Relaxed structures from a DFT study of these cases:
- H2 adsorbed on amorphous HfO2 with 6.7 OH per nm², carrying the product of O-H* + Ru(cymene)(chd) → O-Ru(cymene)(chd·H)*
- the reaction Ru(cymene)(chd·H)* + H2 → RuH(cymene)* + chd·H2 on amorphous HfO2 with 6.7 OH per nm², carrying the product of O-H* + Ru(cymene)(chd) → O-Ru(cymene)(chd·H)*
- the reaction Ru(cymene)(chd·H)* + H2 → Ru(chd·H)(H2)* + cymene (with the co-reactant's H-H bond parted) on amorphous HfO2 with 6.7 OH per nm², carrying the product of O-H* + Ru(cymene)(chd) → O-Ru(cymene)(chd·H)*
- the reaction Ru(cymene)(chd·H)* + H2 → RuH(cymene)(chd·H)* + H* (with that H on an atom that held the fragment) on amorphous HfO2 with 6.7 OH per nm², carrying the product of O-H* + Ru(cymene)(chd) → O-Ru(cymene)(chd·H)*

They can include metastable forms and reference structures, such as a clean host or a free molecule. Learned potentials proposed many of the starting structures, and made any amorphous part.

A slab (C16H38Hf28O63Ru), relaxed in r2SCAN+rVV10 with the first 49 atoms held:
146
Lattice="11.0452 0 0 -0.3012 10.8186 0 0 0 32.5" pbc="T T F"
H 3.936 6.808 6
O 4.146 7.474 6.655
H 0.503 1.544 7.021
H 2.618 3.776 7.006
O 1.034 0.885 7.479
O 1.971 3.436 7.627
H 6.892 8.544 7.691
O 1.544 9.102 7.87
O 9.528 8.735 8.066
Hf 3.057 7.979 8.209
H 4.377 10.627 8.22
O 2.018 6.307 8.3
O 4.565 9.685 8.312
O 6.901 8.256 8.61
Hf -0.088 9.996 8.558
O 10.165 4.413 8.75
Hf 2.333 1.742 8.914
O 4.261 1.958 8.916
Hf 1.026 4.792 8.981
H 6.879 6.044 8.958
O 9.872 0.572 9.287
O 6.962 5.309 9.578
O 7.57 2.533 9.751
Hf 8.725 8.243 9.782
O 1.72 0.124 9.932
Hf 5.617 9.168 10.042
O 1.548 3.061 10.13
Hf 8.717 4.309 10.109
O 3.958 7.954 10.117
Hf 5.618 2.347 10.356
O 9.403 6.454 10.39
O 10.53 9.066 10.431
O 5.564 0.263 10.567
Hf 8.797 1.012 10.78
O 7.66 9.826 10.836
O 0.983 5.385 10.872
O 5.046 4.194 10.951
O 6.887 7.56 10.973
O 9.74 2.813 11.216
Hf 6.206 5.764 11.69
O 1.466 8.172 11.661
Hf 0.732 10.249 11.7
Hf -0.152 6.857 11.828
Hf 0.517 3.438 11.92
O 7.726 4.499 11.956
O 4.279 2.08 12.061
O 6.846 1.814 12.203
Hf 3.387 7.977 12.179
O 5.192 9.052 12.168
O 9.965 0.165 12.258
O 0.987 1.483 12.344
O 4.176 6.114 12.335
O 2.793 10.18 12.546
Hf 5.156 0.299 12.632
O 10.298 5.039 12.598
Hf 7.386 8.695 12.743
Hf 4.032 3.993 12.786
O 9.409 8.093 12.794
O 2.084 3.903 13.157
O 6.739 6.888 13.469
O 6.699 10.46 13.478
Hf 7.491 3.135 13.599
O 5.788 4.26 13.609
O 0.451 9.907 13.73
O 0.392 6.875 13.921
Hf 10.792 1.064 13.99
O 8.865 1.728 14.245
O -0.069 3.157 14.231
O 3.017 8.115 14.242
O 4.44 0.124 14.526
Hf 10.234 5.156 14.584
O 8.289 4.709 14.798
Hf 10.161 8.6 14.755
O 7.943 8.765 14.837
Hf 2.251 10.087 14.758
H 5.811 4.876 14.922
O 3.214 5.218 15.028
Hf 7.912 0.136 15.131
O 1.567 1.226 15.077
O 6.573 1.87 15.079
Hf 1.867 3.327 15.148
O 3.895 2.848 15.183
Hf 7.431 6.7 15.377
Hf 1.933 6.807 15.377
O 9.628 10.525 15.396
O 9.47 6.843 15.628
O 0.76 5.05 15.821
O 5.894 5.321 15.843
O 0.996 8.628 15.863
Hf 4.923 1.356 16.049
O 3.102 10.724 16.717
O 6.213 10.674 16.666
H 9.075 2.638 16.83
Hf 4.203 4.702 16.806
H 6.114 9.733 16.911
O 6.658 7.646 16.971
O 2.383 3.572 17.234
O 2.966 6.484 17.178
H 7.663 3.517 17.332
H 2.747 0.032 17.408
O 5.061 2.85 17.523
H 1.698 4.143 17.604
H 6.088 7.129 17.561
C 8.579 3.062 17.716
H 9.582 4.996 17.686
H 3.148 6.96 17.991
H 8.182 0.948 18.27
H 5.682 2.846 18.286
C 9.515 4.11 18.325
H 10.52 3.668 18.357
O 4.912 5.528 18.52
C 8.311 1.935 18.705
H 4.77 9.547 18.717
H 5.596 5.035 18.992
H 7.317 9.909 19.079
H 4.439 0.75 19.389
H 6.744 3.686 19.444
H 4.919 8.027 19.593
C 4.746 9.099 19.713
C 9.149 4.515 19.754
H 8.323 5.229 19.763
H 7.366 8.36 19.909
C 8.92 1.997 19.989
H 4.01 3.072 20.07
H 3.744 9.242 20.124
C 7.212 9.431 20.053
H 10.008 5.038 20.194
C 4.959 1.147 20.25
Ru 6.877 2.379 20.342
H 9.257 1.114 20.521
C 8.842 3.286 20.6
C 5.818 9.692 20.625
C 4.691 2.468 20.661
H 7.996 9.809 20.711
C 5.888 0.34 20.959
H 4.735 5.068 21.354
H 9.152 3.351 21.641
H 5.755 9.168 21.588
C 5.351 3.061 21.776
C 6.526 0.912 22.086
C 5.034 4.459 22.208
C 6.288 2.251 22.47
H 7.251 0.321 22.636
H 5.899 4.926 22.679
H 4.211 4.465 22.93
H 6.826 2.671 23.313

A slab (C16H36Hf28O63Ru), relaxed in r2SCAN+rVV10 with the first 49 atoms held:
144
Lattice="11.0452 0 0 -0.3012 10.8186 0 0 0 32.5" pbc="T T F"
H 3.936 6.808 6
O 4.146 7.474 6.655
H 0.503 1.544 7.021
H 2.618 3.776 7.006
O 1.034 0.885 7.479
O 1.971 3.436 7.627
H 6.892 8.544 7.691
O 1.544 9.102 7.87
O 9.528 8.735 8.066
Hf 3.057 7.979 8.209
H 4.377 10.627 8.22
O 2.018 6.307 8.3
O 4.565 9.685 8.312
O 6.901 8.256 8.61
Hf -0.088 9.996 8.558
O 10.165 4.413 8.75
Hf 2.333 1.742 8.914
O 4.261 1.958 8.916
Hf 1.026 4.792 8.981
H 6.879 6.044 8.958
O 9.872 0.572 9.287
O 6.962 5.309 9.578
O 7.57 2.533 9.751
Hf 8.725 8.243 9.782
O 1.72 0.124 9.932
Hf 5.617 9.168 10.042
O 1.548 3.061 10.13
Hf 8.717 4.309 10.109
O 3.958 7.954 10.117
Hf 5.618 2.347 10.356
O 9.403 6.454 10.39
O 10.53 9.066 10.431
O 5.564 0.263 10.567
Hf 8.797 1.012 10.78
O 7.66 9.826 10.836
O 0.983 5.385 10.872
O 5.046 4.194 10.951
O 6.887 7.56 10.973
O 9.74 2.813 11.216
Hf 6.206 5.764 11.69
O 1.466 8.172 11.661
Hf 0.732 10.249 11.7
Hf -0.152 6.857 11.828
Hf 0.517 3.438 11.92
O 7.726 4.499 11.956
O 4.279 2.08 12.061
O 6.846 1.814 12.203
Hf 3.387 7.977 12.179
O 5.192 9.052 12.168
O 9.953 0.165 12.268
O 0.978 1.475 12.346
O 4.171 6.111 12.329
O 2.799 10.17 12.545
Hf 5.16 0.307 12.647
O 10.299 5.037 12.595
Hf 7.387 8.695 12.743
Hf 4.02 4.005 12.758
O 9.412 8.087 12.796
O 2.086 3.855 13.161
O 6.734 6.884 13.463
O 6.698 10.456 13.488
Hf 7.477 3.119 13.613
O 5.764 4.228 13.61
O 0.455 9.905 13.73
O 0.401 6.864 13.918
Hf 10.788 1.061 13.999
O -0.075 3.156 14.238
O 3.033 8.108 14.242
O 8.858 1.725 14.282
O 4.404 0.238 14.512
Hf 10.229 5.155 14.58
Hf 2.279 10.099 14.732
O 8.277 4.707 14.795
Hf 10.177 8.589 14.76
O 7.942 8.755 14.839
H 5.771 4.898 14.891
O 3.202 5.157 15.013
O 1.563 1.223 15.094
O 6.553 1.853 15.092
Hf 7.909 0.114 15.15
Hf 1.866 3.326 15.166
O 3.883 2.833 15.354
Hf 7.424 6.701 15.374
Hf 1.954 6.792 15.373
O 9.632 10.508 15.404
O 9.466 6.835 15.629
O 0.747 5.052 15.829
O 5.855 5.344 15.81
O 0.999 8.604 15.868
Hf 4.958 1.346 16.169
H 9.35 3.423 16.747
O 3.177 10.59 16.664
O 6.195 10.589 16.652
Hf 4.227 4.6 16.805
H 6.09 9.644 16.88
H 7.542 1.915 17.046
O 6.653 7.624 16.983
O 2.96 6.431 17.162
O 2.316 3.625 17.285
H 7.225 4.389 17.441
H 2.636 10.409 17.433
H 1.656 4.29 17.523
H 6.065 7.093 17.544
H 9.01 1.079 17.603
O 5.178 2.809 17.636
C 8.305 1.892 17.824
C 9.003 3.243 17.766
H 3.251 6.901 17.946
C 8.012 4.317 18.195
H 2.472 1.378 18.332
H 8.492 5.301 18.251
H 9.874 3.251 18.431
O 4.899 5.571 18.473
H 1.184 9.99 18.87
H 5.543 5.062 18.979
C 7.699 1.638 19.193
H 2.911 9.888 19.238
H 0.201 1.25 19.26
C 2.349 1.087 19.382
C 1.977 10.386 19.51
H 7.764 0.619 19.564
H 2.956 3.727 19.577
C 7.452 3.971 19.566
Ru 5.751 2.596 19.692
H 0.983 2.769 19.684
C 1.015 1.691 19.838
C 7.786 2.699 20.132
C 3.494 1.701 20.151
C 3.594 3.135 20.218
H 7.364 4.807 20.258
H 1.741 10.096 20.538
C 4.448 0.948 20.827
H 4.142 10.687 20.778
H 0.837 1.485 20.897
C 4.463 3.78 21.099
H 8 2.549 21.183
H 4.449 4.86 21.176
C 5.47 1.61 21.567
C 5.428 3.019 21.81
H 6.237 1.02 22.058
H 6.755 4.603 22.424
C 6.328 3.676 22.809
H 7.141 3.02 23.119
H 5.752 3.928 23.703

A slab (C6H24Hf28O63Ru), relaxed in r2SCAN+rVV10 with the first 49 atoms held:
122
Lattice="11.0452 0 0 -0.3012 10.8186 0 0 0 32.5" pbc="T T F"
H 3.936 6.808 6
O 4.146 7.474 6.655
H 0.503 1.544 7.021
H 2.618 3.776 7.006
O 1.034 0.885 7.479
O 1.971 3.436 7.627
H 6.892 8.544 7.691
O 1.544 9.102 7.87
O 9.528 8.735 8.066
Hf 3.057 7.979 8.209
H 4.377 10.627 8.22
O 2.018 6.307 8.3
O 4.565 9.685 8.312
O 6.901 8.256 8.61
Hf -0.088 9.996 8.558
O 10.165 4.413 8.75
Hf 2.333 1.742 8.914
O 4.261 1.958 8.916
Hf 1.026 4.792 8.981
H 6.879 6.044 8.958
O 9.872 0.572 9.287
O 6.962 5.309 9.578
O 7.57 2.533 9.751
Hf 8.725 8.243 9.782
O 1.72 0.124 9.932
Hf 5.617 9.168 10.042
O 1.548 3.061 10.13
Hf 8.717 4.309 10.109
O 3.958 7.954 10.117
Hf 5.618 2.347 10.356
O 9.403 6.454 10.39
O 10.53 9.066 10.431
O 5.564 0.263 10.567
Hf 8.797 1.012 10.78
O 7.66 9.826 10.836
O 0.983 5.385 10.872
O 5.046 4.194 10.951
O 6.887 7.56 10.973
O 9.74 2.813 11.216
Hf 6.206 5.764 11.69
O 1.466 8.172 11.661
Hf 0.732 10.249 11.7
Hf -0.152 6.857 11.828
Hf 0.517 3.438 11.92
O 7.726 4.499 11.956
O 4.279 2.08 12.061
O 6.846 1.814 12.203
Hf 3.387 7.977 12.179
O 5.192 9.052 12.168
O 9.957 0.161 12.263
O 0.982 1.478 12.343
O 4.175 6.114 12.335
O 2.793 10.177 12.547
Hf 5.155 0.302 12.647
O 10.294 5.041 12.594
Hf 7.387 8.697 12.743
Hf 4.033 3.992 12.789
O 9.413 8.091 12.801
O 2.083 3.892 13.146
O 6.745 6.889 13.467
O 6.7 10.457 13.487
Hf 7.485 3.126 13.601
O 5.791 4.272 13.613
O 0.456 9.903 13.733
O 0.405 6.868 13.915
Hf 10.781 1.057 13.987
O -0.077 3.154 14.215
O 3.027 8.114 14.246
O 8.862 1.73 14.269
O 4.425 0.154 14.528
Hf 10.235 5.156 14.577
O 8.29 4.703 14.815
Hf 10.17 8.6 14.757
O 7.944 8.76 14.844
Hf 2.266 10.098 14.758
H 5.819 4.912 14.901
O 3.211 5.199 14.995
Hf 7.907 0.133 15.147
O 1.555 1.223 15.077
O 6.552 1.86 15.052
Hf 1.851 3.309 15.13
O 3.885 2.859 15.175
Hf 7.447 6.706 15.373
Hf 1.941 6.801 15.364
O 9.629 10.517 15.394
O 9.484 6.838 15.626
O 0.761 5.045 15.814
O 5.887 5.353 15.834
O 1.004 8.608 15.87
Hf 4.935 1.375 16.114
Hf 4.207 4.598 16.72
O 3.108 10.726 16.715
O 6.209 10.69 16.682
H 7.906 2.185 16.934
H 9.871 3.49 16.874
O 6.728 7.624 17.01
H 6.099 9.766 16.97
O 2.366 3.555 17.214
O 3.003 6.431 17.172
H 2.787 0.01 17.441
O 5.14 2.871 17.466
H 1.692 4.141 17.578
H 6.198 7.079 17.605
H 9.148 1.153 17.676
H 7.832 4.651 17.687
C 8.554 2.068 17.813
C 9.469 3.284 17.869
H 3.115 7.019 17.921
C 8.677 4.478 18.401
H 9.244 5.413 18.383
H 10.317 3.095 18.535
O 5.069 5.238 18.537
C 7.712 1.934 19.073
Ru 6.283 3.523 19.097
H 7.363 0.933 19.302
H 4.667 5.672 19.289
C 8.143 4.188 19.784
H 5.424 2.571 19.959
C 7.945 2.822 20.158
H 6.01 4.094 20.515
H 8.27 4.94 20.554
H 7.799 2.538 21.192

A molecule (C10H14), relaxed in r2SCAN+rVV10:
24
C10H14
C -0.088 -2.788 0.761
C 0.293 -1.944 -0.457
C 1.765 -2.148 -0.819
C -0.032 -0.483 -0.24
C 0.597 0.258 0.761
C 0.289 1.595 0.963
C -0.658 2.246 0.17
C -0.964 3.701 0.372
C -1.288 1.506 -0.827
C -0.979 0.166 -1.028
H 0.499 -2.494 1.634
H 0.103 -3.847 0.572
H -1.142 -2.667 1.011
H -0.312 -2.284 -1.305
H 2.415 -1.839 0.003
H 1.969 -3.2 -1.026
H 2.04 -1.564 -1.699
H 1.337 -0.215 1.398
H 0.791 2.147 1.751
H -1.951 3.957 -0.015
H -0.235 4.331 -0.146
H -0.93 3.971 1.429
H -2.033 1.984 -1.454
H -1.487 -0.388 -1.811
